* As<sub>2</sub>MgZn<sub>2</sub> (P-3m1, trigonal), temperature: 300, bands: hse06, carriers: electrons, doping: 19: AMSET without the carriers' screening of phonons (r2SCAN's bands fitted to HSE06's, with spin-orbit coupling) μ<sub>n</sub> at room temperature from AMSET 313 cm²/(V s), AMSET-calculated n-type mobility at room temperature along the axis with the second-highest mobility 299 cm²/(V s), ratio of POP to total scattering rate for electrons in the pristine crystal at room temperature 96 %, 1/τ<sub>POP</sub> (electrons, pure crystal, 300 K) 29.4 per ps, AMSET-calculated mobility at room temperature for an electron concentration of 10¹⁹ cm⁻³ 233 cm²/(V s), σ (AMSET, n<sub>e</sub> = 10¹⁹ cm⁻³, T = 300 K) 374 S/cm
* InKSb<sub>4</sub> (Fdd2, orthorhombic), temperature: 300, bands: hse06, carriers: electrons, doping: 19: AMSET without the carriers' screening of phonons (r2SCAN's bands fitted to HSE06's, with spin-orbit coupling) μ<sub>n</sub> at room temperature from AMSET 422 cm²/(V s), AMSET-calculated n-type mobility at room temperature along the axis with the second-highest mobility 538 cm²/(V s), ratio of POP to total scattering rate for electrons in the pristine crystal at room temperature 92 %, 1/τ<sub>POP</sub> (electrons, pure crystal, 300 K) 18.5 per ps, AMSET-calculated mobility at room temperature for an electron concentration of 10¹⁹ cm⁻³ 256 cm²/(V s), σ (AMSET, n<sub>e</sub> = 10¹⁹ cm⁻³, T = 300 K) 410 S/cm
* Cu<sub>3</sub>ITe<sub>3</sub>Ti (R3m, rhombohedral), temperature: 300, bands: hse06, carriers: electrons, doping: 19: AMSET without the carriers' screening of phonons (r2SCAN's bands fitted to HSE06's, with spin-orbit coupling) μ<sub>n</sub> at room temperature from AMSET 32 cm²/(V s), AMSET-calculated n-type mobility at room temperature along the axis with the second-highest mobility 34 cm²/(V s), ratio of POP to total scattering rate for electrons in the pristine crystal at room temperature 68 %, 1/τ<sub>POP</sub> (electrons, pure crystal, 300 K) 20.1 per ps, AMSET-calculated mobility at room temperature for an electron concentration of 10¹⁹ cm⁻³ 16 cm²/(V s), σ (AMSET, n<sub>e</sub> = 10¹⁹ cm⁻³, T = 300 K) 26 S/cm
* Ba<sub>2</sub>Sb<sub>4</sub>Si (I-42d, tetragonal), temperature: 300, bands: hse06, carriers: electrons, doping: 19: AMSET without the carriers' screening of phonons (r2SCAN's bands fitted to HSE06's, with spin-orbit coupling) μ<sub>n</sub> at room temperature from AMSET 38 cm²/(V s), AMSET-calculated n-type mobility at room temperature along the axis with the second-highest mobility 42 cm²/(V s), ratio of POP to total scattering rate for electrons in the pristine crystal at room temperature 97 %, 1/τ<sub>POP</sub> (electrons, pure crystal, 300 K) 75.2 per ps, AMSET-calculated mobility at room temperature for an electron concentration of 10¹⁹ cm⁻³ 34 cm²/(V s), σ (AMSET, n<sub>e</sub> = 10¹⁹ cm⁻³, T = 300 K) 54 S/cm
* Mg7Sn2Sb2 (R-3m), temperature: 300, bands: hse06, carriers: electrons, doping: 19: AMSET without the carriers' screening of phonons (r2SCAN's bands fitted to HSE06's, with spin-orbit coupling) μ<sub>n</sub> at room temperature from AMSET 181 cm²/(V s), AMSET-calculated n-type mobility at room temperature along the axis with the second-highest mobility 202 cm²/(V s), ratio of POP to total scattering rate for electrons in the pristine crystal at room temperature 91 %, 1/τ<sub>POP</sub> (electrons, pure crystal, 300 K) 38.1 per ps, AMSET-calculated mobility at room temperature for an electron concentration of 10¹⁹ cm⁻³ 142 cm²/(V s), σ (AMSET, n<sub>e</sub> = 10¹⁹ cm⁻³, T = 300 K) 234 S/cm
* beta-triberyllium dinitride, temperature: 300, bands: hse06, carriers: electrons, doping: 19: AMSET without the carriers' screening of phonons (r2SCAN's bands fitted to HSE06's, with spin-orbit coupling) μ<sub>n</sub> at room temperature from AMSET 608 cm²/(V s), AMSET-calculated n-type mobility at room temperature along the axis with the second-highest mobility 481 cm²/(V s), ratio of POP to total scattering rate for electrons in the pristine crystal at room temperature 97 %, 1/τ<sub>POP</sub> (electrons, pure crystal, 300 K) 8.2 per ps, AMSET-calculated mobility at room temperature for an electron concentration of 10¹⁹ cm⁻³ 223 cm²/(V s), σ (AMSET, n<sub>e</sub> = 10¹⁹ cm⁻³, T = 300 K) 357 S/cm
* CsKSb<sub>2</sub>Sn<sub>2</sub> (P3m1, trigonal), temperature: 300, bands: hse06, carriers: electrons, doping: 19: AMSET without the carriers' screening of phonons (r2SCAN's bands fitted to HSE06's, with spin-orbit coupling) μ<sub>n</sub> at room temperature from AMSET 1068 cm²/(V s), AMSET-calculated n-type mobility at room temperature along the axis with the second-highest mobility 1241 cm²/(V s), ratio of POP to total scattering rate for electrons in the pristine crystal at room temperature 94 %, 1/τ<sub>POP</sub> (electrons, pure crystal, 300 K) 13.7 per ps, AMSET-calculated mobility at room temperature for an electron concentration of 10¹⁹ cm⁻³ 378 cm²/(V s), σ (AMSET, n<sub>e</sub> = 10¹⁹ cm⁻³, T = 300 K) 606 S/cm
* Hf<sub>2</sub>N<sub>4</sub>Zr (Cmcm, orthorhombic): AMSET without the carriers' screening of phonons (r2SCAN's bands fitted to HSE06's, with spin-orbit coupling) μ<sub>n</sub> at room temperature from AMSET 147 cm²/(V s), n-type PF_max at room temperature calculated with AMSET 6.6 μW/(cm K²), Seebeck coefficient calculated with AMSET at room temperature and an electron concentration of 10¹⁹ cm⁻³ -197 μV K⁻¹, maximum n-type thermoelectric figure of merit at room temperature for an assumed κ<sub>L</sub> 0.19, AMSET-calculated n-type mobility at room temperature along the axis with the second-highest mobility 114 cm²/(V s), 1/τ<sub>POP</sub> (electrons, pure crystal, 300 K) 24.5 per ps
* LiNbO3-type ZnGeO3 (R3c), temperature: 300, bands: hse06, carriers: electrons, doping: 19: AMSET (r2SCAN's bands fitted to HSE06's, with spin-orbit coupling) μ<sub>n</sub> at room temperature from AMSET 232 cm²/(V s), AMSET-calculated n-type mobility at room temperature along the axis with the second-highest mobility 231 cm²/(V s), ratio of POP to total scattering rate for electrons in the pristine crystal at room temperature 90 %, 1/τ<sub>POP</sub> (electrons, pure crystal, 300 K) 24.6 per ps, AMSET-calculated mobility at room temperature for an electron concentration of 10¹⁹ cm⁻³ 179 cm²/(V s), σ (AMSET, n<sub>e</sub> = 10¹⁹ cm⁻³, T = 300 K) 287 S/cm
* In<sub>2</sub>MgO<sub>6</sub>Sn (Ibca, orthorhombic), temperature: 300, bands: hse06, carriers: electrons, doping: 19: AMSET (r2SCAN's bands fitted to HSE06's, with spin-orbit coupling) μ<sub>n</sub> at room temperature from AMSET 273 cm²/(V s), AMSET-calculated n-type mobility at room temperature along the axis with the second-highest mobility 274 cm²/(V s), ratio of POP to total scattering rate for electrons in the pristine crystal at room temperature 98 %, 1/τ<sub>POP</sub> (electrons, pure crystal, 300 K) 23.4 per ps, AMSET-calculated mobility at room temperature for an electron concentration of 10¹⁹ cm⁻³ 160 cm²/(V s), σ (AMSET, n<sub>e</sub> = 10¹⁹ cm⁻³, T = 300 K) 256 S/cm
* Ca3Zn3Sb4 (I-43d), temperature: 300, bands: hse06, carriers: electrons, doping: 19: AMSET without the carriers' screening of phonons (r2SCAN's bands fitted to HSE06's, with spin-orbit coupling) μ<sub>n</sub> at room temperature from AMSET 359 cm²/(V s), AMSET-calculated n-type mobility at room temperature along the axis with the second-highest mobility 359 cm²/(V s), ratio of POP to total scattering rate for electrons in the pristine crystal at room temperature 96 %, 1/τ<sub>POP</sub> (electrons, pure crystal, 300 K) 23.4 per ps, AMSET-calculated mobility at room temperature for an electron concentration of 10¹⁹ cm⁻³ 300 cm²/(V s), σ (AMSET, n<sub>e</sub> = 10¹⁹ cm⁻³, T = 300 K) 481 S/cm
* c-trizirconium tetranitride, temperature: 300, carriers: electrons, doping: 19: AMSET in r2SCAN μ<sub>n</sub> at room temperature from AMSET 364 cm²/(V s), Seebeck coefficient calculated with AMSET at room temperature and an electron concentration of 10¹⁹ cm⁻³ -193 μV K⁻¹, n-type PF_max at room temperature calculated with AMSET 19.8 μW/(cm K²)
* ordered PbTe0.5Se0.25S0.25 (R-3m), temperature: 300, bands: hse06, carriers: electrons, doping: 19: AMSET without the carriers' screening of phonons (r2SCAN's bands fitted to HSE06's, with spin-orbit coupling) μ<sub>n</sub> at room temperature from AMSET 676 cm²/(V s), AMSET-calculated n-type mobility at room temperature along the axis with the second-highest mobility 671 cm²/(V s), ratio of POP to total scattering rate for electrons in the pristine crystal at room temperature 99 %, 1/τ<sub>POP</sub> (electrons, pure crystal, 300 K) 33.6 per ps, AMSET-calculated mobility at room temperature for an electron concentration of 10¹⁹ cm⁻³ 479 cm²/(V s), σ (AMSET, n<sub>e</sub> = 10¹⁹ cm⁻³, T = 300 K) 768 S/cm
* full-Heusler Fe2TaAl (Fm-3m), temperature: 300, bands: hse06, carriers: electrons, doping: 19: AMSET without the carriers' screening of phonons (r2SCAN's bands fitted to HSE06's, with spin-orbit coupling) μ<sub>n</sub> at room temperature from AMSET 735 cm²/(V s), AMSET-calculated n-type mobility at room temperature along the axis with the second-highest mobility 735 cm²/(V s), ratio of POP to total scattering rate for electrons in the pristine crystal at room temperature 99 %, 1/τ<sub>POP</sub> (electrons, pure crystal, 300 K) 8.1 per ps, AMSET-calculated mobility at room temperature for an electron concentration of 10¹⁹ cm⁻³ 423 cm²/(V s), σ (AMSET, n<sub>e</sub> = 10¹⁹ cm⁻³, T = 300 K) 678 S/cm
* Hg<sub>3</sub>Sb<sub>4</sub>Sr<sub>3</sub> (I-43d, cubic), temperature: 300, bands: hse06, carriers: electrons, doping: 19: AMSET without the carriers' screening of phonons (r2SCAN's bands fitted to HSE06's, with spin-orbit coupling) μ<sub>n</sub> at room temperature from AMSET 657 cm²/(V s), AMSET-calculated n-type mobility at room temperature along the axis with the second-highest mobility 657 cm²/(V s), ratio of POP to total scattering rate for electrons in the pristine crystal at room temperature 98 %, 1/τ<sub>POP</sub> (electrons, pure crystal, 300 K) 16.3 per ps, AMSET-calculated mobility at room temperature for an electron concentration of 10¹⁹ cm⁻³ 546 cm²/(V s), σ (AMSET, n<sub>e</sub> = 10¹⁹ cm⁻³, T = 300 K) 875 S/cm
* Ge<sub>3</sub>N<sub>2</sub>O<sub>3</sub> (Cmc2<sub>1</sub>, orthorhombic), temperature: 300, bands: hse06, carriers: electrons, doping: 19: AMSET (r2SCAN's bands fitted to HSE06's, with spin-orbit coupling) μ<sub>n</sub> at room temperature from AMSET 131 cm²/(V s), AMSET-calculated n-type mobility at room temperature along the axis with the second-highest mobility 136 cm²/(V s), ratio of POP to total scattering rate for electrons in the pristine crystal at room temperature 94 %, 1/τ<sub>POP</sub> (electrons, pure crystal, 300 K) 34.5 per ps, AMSET-calculated mobility at room temperature for an electron concentration of 10¹⁹ cm⁻³ 80 cm²/(V s), σ (AMSET, n<sub>e</sub> = 10¹⁹ cm⁻³, T = 300 K) 129 S/cm
* Ba2ZnTeO6 (Fm-3m), temperature: 300, bands: hse06, carriers: electrons, doping: 19: AMSET (r2SCAN's bands fitted to HSE06's, with spin-orbit coupling) μ<sub>n</sub> at room temperature from AMSET 110 cm²/(V s), AMSET-calculated n-type mobility at room temperature along the axis with the second-highest mobility 110 cm²/(V s), ratio of POP to total scattering rate for electrons in the pristine crystal at room temperature 99 %, 1/τ<sub>POP</sub> (electrons, pure crystal, 300 K) 60.4 per ps, AMSET-calculated mobility at room temperature for an electron concentration of 10¹⁹ cm⁻³ 143 cm²/(V s), σ (AMSET, n<sub>e</sub> = 10¹⁹ cm⁻³, T = 300 K) 229 S/cm
* Cl<sub>5</sub>CuTe (C2, monoclinic), temperature: 300, bands: hse06, carriers: electrons, doping: 19: AMSET without the carriers' screening of phonons (r2SCAN's bands fitted to HSE06's, with spin-orbit coupling) μ<sub>n</sub> at room temperature from AMSET 14 cm²/(V s), AMSET-calculated n-type mobility at room temperature along the axis with the second-highest mobility 2 cm²/(V s), ratio of POP to total scattering rate for electrons in the pristine crystal at room temperature 87 %, 1/τ<sub>POP</sub> (electrons, pure crystal, 300 K) 198.3 per ps, AMSET-calculated mobility at room temperature for an electron concentration of 10¹⁹ cm⁻³ 11 cm²/(V s), σ (AMSET, n<sub>e</sub> = 10¹⁹ cm⁻³, T = 300 K) 17 S/cm
* GaInO<sub>6</sub>SnZn (R3, rhombohedral), temperature: 300, bands: hse06, carriers: electrons, doping: 19: AMSET (r2SCAN's bands fitted to HSE06's, with spin-orbit coupling) μ<sub>n</sub> at room temperature from AMSET 285 cm²/(V s), AMSET-calculated n-type mobility at room temperature along the axis with the second-highest mobility 288 cm²/(V s), ratio of POP to total scattering rate for electrons in the pristine crystal at room temperature 95 %, 1/τ<sub>POP</sub> (electrons, pure crystal, 300 K) 25.1 per ps, AMSET-calculated mobility at room temperature for an electron concentration of 10¹⁹ cm⁻³ 204 cm²/(V s), σ (AMSET, n<sub>e</sub> = 10¹⁹ cm⁻³, T = 300 K) 326 S/cm
* GaN<sub>2</sub>OP (P2<sub>1</sub>, monoclinic), temperature: 300, bands: hse06, carriers: electrons, doping: 19: AMSET (r2SCAN's bands fitted to HSE06's, with spin-orbit coupling) μ<sub>n</sub> at room temperature from AMSET 132 cm²/(V s), AMSET-calculated n-type mobility at room temperature along the axis with the second-highest mobility 132 cm²/(V s), ratio of POP to total scattering rate for electrons in the pristine crystal at room temperature 89 %, 1/τ<sub>POP</sub> (electrons, pure crystal, 300 K) 26.0 per ps, AMSET-calculated mobility at room temperature for an electron concentration of 10¹⁹ cm⁻³ 67 cm²/(V s), σ (AMSET, n<sub>e</sub> = 10¹⁹ cm⁻³, T = 300 K) 108 S/cm
* In3O3(BO3) (P63/m), temperature: 300, carriers: electrons, doping: 19: AMSET in r2SCAN with spin-orbit coupling μ<sub>n</sub> at room temperature from AMSET 78 cm²/(V s), Seebeck coefficient calculated with AMSET at room temperature and an electron concentration of 10¹⁹ cm⁻³ -134 μV K⁻¹, n-type PF_max at room temperature calculated with AMSET 3.2 μW/(cm K²)
* Sb<sub>2</sub>SrZn<sub>2</sub> (Pnma, orthorhombic), temperature: 300, bands: hse06, carriers: electrons, doping: 19: AMSET without the carriers' screening of phonons (r2SCAN's bands fitted to HSE06's, with spin-orbit coupling) μ<sub>n</sub> at room temperature from AMSET 152 cm²/(V s), AMSET-calculated n-type mobility at room temperature along the axis with the second-highest mobility 78 cm²/(V s), ratio of POP to total scattering rate for electrons in the pristine crystal at room temperature 88 %, 1/τ<sub>POP</sub> (electrons, pure crystal, 300 K) 39.4 per ps, AMSET-calculated mobility at room temperature for an electron concentration of 10¹⁹ cm⁻³ 133 cm²/(V s), σ (AMSET, n<sub>e</sub> = 10¹⁹ cm⁻³, T = 300 K) 213 S/cm
* gallium(II) oxide (Pbca, orthorhombic), temperature: 300, bands: hse06, carriers: electrons, doping: 19: AMSET (r2SCAN's bands fitted to HSE06's, with spin-orbit coupling) μ<sub>n</sub> at room temperature from AMSET 184 cm²/(V s), AMSET-calculated n-type mobility at room temperature along the axis with the second-highest mobility 137 cm²/(V s), ratio of POP to total scattering rate for electrons in the pristine crystal at room temperature 94 %, 1/τ<sub>POP</sub> (electrons, pure crystal, 300 K) 32.5 per ps, AMSET-calculated mobility at room temperature for an electron concentration of 10¹⁹ cm⁻³ 123 cm²/(V s), σ (AMSET, n<sub>e</sub> = 10¹⁹ cm⁻³, T = 300 K) 197 S/cm
* Ga3AlO6 (R3), temperature: 300, carriers: electrons, doping: 19: AMSET in r2SCAN with spin-orbit coupling μ<sub>n</sub> at room temperature from AMSET 290 cm²/(V s), Seebeck coefficient calculated with AMSET at room temperature and an electron concentration of 10¹⁹ cm⁻³ -121 μV K⁻¹, n-type PF_max at room temperature calculated with AMSET 4.2 μW/(cm K²)